crystal  case  theory  remark  smallest-magnitude principal value of the ¹¹¹Cd hyperfine tensor [MHz]  second-largest-magnitude principal value of the ¹¹¹Cd hyperfine tensor [MHz]  largest-magnitude principal value of the ¹¹¹Cd hyperfine tensor [MHz]
gallium phosphide (GaP)  complex formed by substitutional cadmium on the gallium site and substitutional magnesium on the gallium site, charge -1, spin 1/2, about Cs symmetry, nucleus: Cd with 4 P at 2.48 to 2.52 Å, part of the defect, 2.52 Å from the atom with the most spin  HSE06  the isotropic part lacks core polarization  97.1  184  197